With r2SCAN+D3(BJ), we obtain for Nb1 Te4 V1 (P-3m1) (3 + 3 superlattice) a D(E) averaged from about 0.4 eV below to about 0.4 eV above E_F of 0.625 states/eV per atom, an electron spin polarization in an energy window around E_F of 39.52 % and a largest local magnetic moment (spin contribution) of 1.578 μ_B.
Calculations on Co1 Hf2 Pt1 (P2₁/m) with N12 (remark: doubtful: it includes the strain energy of another functional's geometry) yield a ΔE_f of -0.76 eV per atom.
With LDA+U+SOC, we obtain for Cl1 Pr1 S1 (P4/nmm) a magnetization M of 0.63 μB/atom.
Calculations on Co1 Ir1 Li1 Si1 (P3m1) (3 + 3 superlattice) with SevenNet-0 (machine-learned potential) yield a K_0 of 197 GPa.